Simulation summary

[ωB97X] tetragonal Cl₆IrK₂Na in I4/m, sulfur dopant on a chlorine site (2-fold site), sublattice concentration 1/18: total magnetic moment per cell = 1 μ_B, maximum site-projected spin moment = 0.452 μ_B
[DFT-LDA] tetragonal CrIr₄PdRh₂ in P-4m2 (remark: doubtful): net magnetization = 0.06 μ_B/atom
[DFT-LDA] monoclinic Ag₆Sn₅ in C2/m: DOS within ~0.4 eV of EF = 0.357 states/eV per atom
[DFT-LDA] monoclinic S₄SnZr in C2/c, isolated sheet, 1L: CBM effective mass = 0.55 m_0
[optB88-vdW] (110) orthorhombic BRu₃ surface in Cmcm, 5.3 Å slab: E_vac − EF = 4.70 eV
[HSE06 hybrid DFT] cubic Ge₆Rh₇Sc₄ in Im-3m, bismuth dopant on a germanium site, 8.33% Bi doping: DOS within ~0.4 eV of EF = 0.316 states/eV per atom
[GGA-PBEsol] (001) tetragonal Co₄FeNi₄ surface in I4/mmm, 3.5 Å slab: net magnetization = 1.44 μ_B/atom
[HSE06 hybrid DFT] (11-20) hexagonal Hf₄InMgN₂ surface in P-6m2, 8.0 Å slab: theoretical bandgap = 0.00 eV
[GGA-PBEsol] cubic Co₂GaTa in Fm-3m, niobium dopant on a tantalum site, sublattice concentration 1/8 (remark: doubtful: the smearing may have much effect on the result): total magnetic moment per cell = 15.6 μ_B, maximum site-projected spin moment = 0.998 μ_B
[GGA-PBEsol] (101) tetragonal MgSc₄Zr surface in P4/mmm, 12.4 Å slab: specific surface energy = 1.41 J/m²
[GGA-PBEsol] (010) monoclinic calcium monoaluminate surface in P2₁/m, 7.5 Å slab: theoretical bandgap = 3.99 eV
[PET-OMat-S+D3(BJ) (machine-learned potential)] rhombohedral HfI₆Na₂ in R-3: ΔEf = -1.38 eV/atom
[GGA-PBEsol] (11-20) rhombohedral MgSn₄Te₅ surface in R-3m, 8.8 Å slab: specific surface energy = 0.30 J/m²
[GGA-PBEsol] monoclinic Ca₅MgS₆ in C2/m: ΔEf = -2.08 eV/atom
[DD-RSH-CAM] wurtzite aluminium nitride in P6₃mc, germanium dopant on a nitrogen site, sublattice concentration 1/24: total magnetic moment per cell = 1 μ_B, maximum site-projected spin moment = 0.350 μ_B
[GGA-PBEsol] Mo₆Ta₂W, (100) slab, approximately 12 Å thick, indexed in the ordered unit cell, with Co on the outermost Mo sites: theoretical bandgap = 0.00 eV